First-principles data

When Sc2AgC (space group R-3m) is calculated with MACE-MPA-0 (machine-learned potential), the single-crystal elastic constant C44 is 28.32 GPa, the polycrystalline Poisson's ratio ν (Hill average) is 0.294, the vL (polycrystal) is 4.968 km s⁻¹, the transverse elastic wave velocity in the polycrystal is 2.682 km s⁻¹ and the elastic Debye temperature θD is 345.2 K.

When Sc2RuAgC (space group P4/mmm) is calculated with SevenNet-0 (machine-learned potential), the single-crystal elastic constant C44 is 6.77 GPa, the polycrystalline Poisson's ratio ν (Hill average) is 0.411, the vL (polycrystal) is 5.049 km s⁻¹, the transverse elastic wave velocity in the polycrystal is 1.966 km s⁻¹ and the elastic Debye temperature θD is 261.2 K.

When CdMg4S4Se (space group I-4m2) is calculated with SevenNet-0 (machine-learned potential), the single-crystal elastic constant C44 is 27.44 GPa, the polycrystalline Poisson's ratio ν (Hill average) is 0.335, the vL (polycrystal) is 5.232 km s⁻¹, the transverse elastic wave velocity in the polycrystal is 2.605 km s⁻¹ and the elastic Debye temperature θD is 299.8 K.

We ran PBEsol on CaPd2P4 (space group I4/mmm) and found that its single-crystal elastic constant C44 is 9.78 GPa and its polycrystalline Poisson's ratio ν (Hill average) is 0.388.

We ran PET-OMat-S (machine-learned potential) on Lu2Ni2GeSi (space group P-6m2) and found that its single-crystal elastic constant C44 is 66.53 GPa, its polycrystalline Poisson's ratio ν (Hill average) is 0.275, its vL (polycrystal) is 4.379 km s⁻¹, its transverse elastic wave velocity in the polycrystal is 2.439 km s⁻¹ and its elastic Debye temperature θD is 315.1 K.

We ran PBEsol on BeHg3S2Te2 (space group R3m) and found that its single-crystal elastic constant C44 is 12.81 GPa, its polycrystalline Poisson's ratio ν (Hill average) is 0.360, its vL (polycrystal) is 3.194 km s⁻¹, its transverse elastic wave velocity in the polycrystal is 1.492 km s⁻¹ and its elastic Debye temperature θD is 167.6 K.

When Nb3W2Mo4 (space group P-3m1) is calculated with PBEsol, the single-crystal elastic constant C44 is 129.7 GPa, the polycrystalline Poisson's ratio ν (Hill average) is 0.315, the vL (polycrystal) is 5.829 km s⁻¹, the transverse elastic wave velocity in the polycrystal is 3.030 km s⁻¹ and the elastic Debye temperature θD is 400.5 K.

We ran PET-OMAD-S (machine-learned potential) on Na2AuH5 (space group I4mm) and found that its single-crystal elastic constant C44 is 13.86 GPa, its polycrystalline Poisson's ratio ν (Hill average) is 0.242, its vL (polycrystal) is 2.944 km s⁻¹, its transverse elastic wave velocity in the polycrystal is 1.717 km s⁻¹ and its elastic Debye temperature θD is 246.6 K.

We ran PBEsol on HgTl (space group Pm-3m) and found that its single-crystal elastic constant C44 is 6.52 GPa and its polycrystalline Poisson's ratio ν (Hill average) is 0.468.

When KTlH2F4 (space group I422) is calculated with PET-MAD-S 1.6 (machine-learned potential), the single-crystal elastic constant C44 is 7.25 GPa, the polycrystalline Poisson's ratio ν (Hill average) is 0.353, the vL (polycrystal) is 3.148 km s⁻¹, the transverse elastic wave velocity in the polycrystal is 1.499 km s⁻¹ and the elastic Debye temperature θD is 206.3 K.

We ran PBEsol on chalcopyrite silver aluminum selenide and found that its single-crystal elastic constant C44 is 23.04 GPa, its polycrystalline Poisson's ratio ν (Hill average) is 0.366, its vL (polycrystal) is 4.139 km s⁻¹, its transverse elastic wave velocity in the polycrystal is 1.903 km s⁻¹ and its elastic Debye temperature θD is 221.1 K.

When YScCS (space group R3m) is calculated with PET-OMat-S (machine-learned potential), the single-crystal elastic constant C44 is 81.29 GPa, the polycrystalline Poisson's ratio ν (Hill average) is 0.215, the vL (polycrystal) is 7.023 km s⁻¹, the transverse elastic wave velocity in the polycrystal is 4.231 km s⁻¹ and the elastic Debye temperature θD is 540.0 K.

We ran PBEsol on L12 VRh3 and found that its single-crystal elastic constant C44 is 219.8 GPa, its polycrystalline Poisson's ratio ν (Hill average) is 0.243, its vL (polycrystal) is 6.827 km s⁻¹, its transverse elastic wave velocity in the polycrystal is 3.978 km s⁻¹ and its elastic Debye temperature θD is 555.4 K.

When InAl3SbAs3 (space group P3m1) is calculated with PET-MAD-S 1.6 (machine-learned potential), the single-crystal elastic constant C44 is 26.30 GPa, the polycrystalline Poisson's ratio ν (Hill average) is 0.275, the empirically predicted hardness HV is 4.840 GPa, the vL (polycrystal) is 4.872 km s⁻¹, the transverse elastic wave velocity in the polycrystal is 2.712 km s⁻¹ and the elastic Debye temperature θD is 304.2 K.

When AgNaSn2Cl6 (space group R3) is calculated with PET-MAD-S 1.6 (machine-learned potential), the single-crystal elastic constant C44 is 2.90 GPa, the polycrystalline Poisson's ratio ν (Hill average) is 0.367, the vL (polycrystal) is 2.026 km s⁻¹, the transverse elastic wave velocity in the polycrystal is 0.929 km s⁻¹ and the elastic Debye temperature θD is 101.0 K.

When LiAcPH (space group P4/nmm) is calculated with SevenNet-0 (machine-learned potential), the single-crystal elastic constant C44 is 46.13 GPa, the polycrystalline Poisson's ratio ν (Hill average) is 0.287, the vL (polycrystal) is 4.024 km s⁻¹, the transverse elastic wave velocity in the polycrystal is 2.199 km s⁻¹ and the elastic Debye temperature θD is 278.2 K.

We ran MACE-MPA-0 (machine-learned potential) on ScBi2InO6 (space group R3) and found that its single-crystal elastic constant C44 is 35.01 GPa, its polycrystalline Poisson's ratio ν (Hill average) is 0.307, its vL (polycrystal) is 4.169 km s⁻¹, its transverse elastic wave velocity in the polycrystal is 2.200 km s⁻¹ and its elastic Debye temperature θD is 299.6 K.

When K2CdHgSb2 (space group P-6m2) is calculated with PBEsol, the single-crystal elastic constant C44 is 9.83 GPa, the polycrystalline Poisson's ratio ν (Hill average) is 0.241, the vL (polycrystal) is 2.894 km s⁻¹, the transverse elastic wave velocity in the polycrystal is 1.692 km s⁻¹ and the elastic Debye temperature θD is 172.7 K.

We ran MACE-MPA-0 (machine-learned potential) on TaRhNi2 (space group I-4m2) and found that its single-crystal elastic constant C44 is 126.2 GPa, its polycrystalline Poisson's ratio ν (Hill average) is 0.303, its vL (polycrystal) is 5.436 km s⁻¹, its transverse elastic wave velocity in the polycrystal is 2.889 km s⁻¹ and its elastic Debye temperature θD is 405.0 K.

We ran PBEsol on ZrTaMo2 (space group Fm-3m) and found that its single-crystal elastic constant C44 is 33.75 GPa, its Drude plasma energy ħω_p averaged over directions is 8.195 eV, its orientationally averaged ρλ figure of merit is 5.088 10⁻¹⁶ Ω m², its polycrystalline Poisson's ratio ν (Hill average) is 0.391, its vL (polycrystal) is 4.832 km s⁻¹ and its transverse elastic wave velocity in the polycrystal is 2.045 km s⁻¹.

We ran PET-OMat-S (machine-learned potential) on Ca2IrPt3 (space group R-3m) and found that its single-crystal elastic constant C44 is 60.11 GPa, its polycrystalline Poisson's ratio ν (Hill average) is 0.289, its vL (polycrystal) is 4.245 km s⁻¹, its transverse elastic wave velocity in the polycrystal is 2.312 km s⁻¹ and its elastic Debye temperature θD is 288.9 K.

When Ti2Si3 (space group P6_3/mmc) is calculated with PET-OMat-S (machine-learned potential), the single-crystal elastic constant C44 is 117.2 GPa, the polycrystalline Poisson's ratio ν (Hill average) is 0.279, the vL (polycrystal) is 7.147 km s⁻¹, the transverse elastic wave velocity in the polycrystal is 3.958 km s⁻¹ and the elastic Debye temperature θD is 515.6 K.

We ran MACE-MPA-0 (machine-learned potential) on MgTaRu2 (space group P4/mmm) and found that its single-crystal elastic constant C44 is 66.19 GPa, its polycrystalline Poisson's ratio ν (Hill average) is 0.294, its vL (polycrystal) is 5.185 km s⁻¹, its transverse elastic wave velocity in the polycrystal is 2.800 km s⁻¹ and its elastic Debye temperature θD is 371.4 K.

We ran MACE-MPA-0 (machine-learned potential) on KBa2SbO (space group P4/mmm) and found that its single-crystal elastic constant C44 is 21.45 GPa, its polycrystalline Poisson's ratio ν (Hill average) is 0.262, its vL (polycrystal) is 3.967 km s⁻¹, its transverse elastic wave velocity in the polycrystal is 2.254 km s⁻¹ and its elastic Debye temperature θD is 236.5 K.

When Mg3HgS4 (space group P-43m) is calculated with PBEsol+D4, the single-crystal elastic constant C44 is 25.68 GPa, the polycrystalline Poisson's ratio ν (Hill average) is 0.372, the vL (polycrystal) is 4.764 km s⁻¹, the transverse elastic wave velocity in the polycrystal is 2.147 km s⁻¹ and the elastic Debye temperature θD is 254.3 K.

We ran PET-OMAD-S (machine-learned potential) on Sr3Al (space group P4/mmm) and found that its single-crystal elastic constant C44 is 14.08 GPa, its polycrystalline Poisson's ratio ν (Hill average) is 0.210, its vL (polycrystal) is 3.290 km s⁻¹, its transverse elastic wave velocity in the polycrystal is 1.993 km s⁻¹ and its elastic Debye temperature θD is 191.2 K.

When CsGeSb (space group P3m1) is calculated with MACE-MPA-0 (machine-learned potential), the single-crystal elastic constant C44 is 18.78 GPa, the polycrystalline Poisson's ratio ν (Hill average) is 0.287, the vL (polycrystal) is 3.247 km s⁻¹, the transverse elastic wave velocity in the polycrystal is 1.773 km s⁻¹ and the elastic Debye temperature θD is 178.4 K.

We ran MACE-MPA-0 (machine-learned potential) on Pt4GaSi (space group P4/mmm) and found that its single-crystal elastic constant C44 is 40.43 GPa, its polycrystalline Poisson's ratio ν (Hill average) is 0.401, its vL (polycrystal) is 3.858 km s⁻¹, its transverse elastic wave velocity in the polycrystal is 1.569 km s⁻¹ and its elastic Debye temperature θD is 209.2 K.

We ran AM05 on LiZnGe (space group F-43m) and found that its single-crystal elastic constant C44 is 3.07 GPa, its polycrystalline Poisson's ratio ν (Hill average) is 0.468, its vL (polycrystal) is 3.238 km s⁻¹, its transverse elastic wave velocity in the polycrystal is 0.796 km s⁻¹ and its elastic Debye temperature θD is 107.2 K.

When Ba2CaBi2 (space group P-3m1) is calculated with PBEsol+D3(BJ), the single-crystal elastic constant C44 is 13.10 GPa, the maximum phonon frequency at Γ (simulation cell) is 127.0 1/cm, the ΔE_mix vs. P-3m1 Ba3Bi2 and P-3m1 Ca3Bi2 is 54.7 meV per atom, the polycrystalline Poisson's ratio ν (Hill average) is 0.339, the vL (polycrystal) is 2.670 km s⁻¹ and the transverse elastic wave velocity in the polycrystal is 1.317 km s⁻¹.

When HfAu2In (space group P4/mmm) is calculated with SevenNet-l3i5 (machine-learned potential) (remark: doubtful: it relaxed to a cell whose proportions differ from the given one's by over 8%), the single-crystal elastic constant C44 is 7.21 GPa, the polycrystalline Poisson's ratio ν (Hill average) is 0.456, the vL (polycrystal) is 2.802 km s⁻¹, the transverse elastic wave velocity in the polycrystal is 0.794 km s⁻¹ and the elastic Debye temperature θD is 99.38 K.

We ran PET-MAD-S 1.6+D3(BJ) (machine-learned potential) on Rb2K2HgP2 (space group R-3m) and found that its single-crystal elastic constant C44 is 4.52 GPa, its polycrystalline Poisson's ratio ν (Hill average) is 0.326, its vL (polycrystal) is 2.916 km s⁻¹, its transverse elastic wave velocity in the polycrystal is 1.480 km s⁻¹ and its elastic Debye temperature θD is 148.4 K.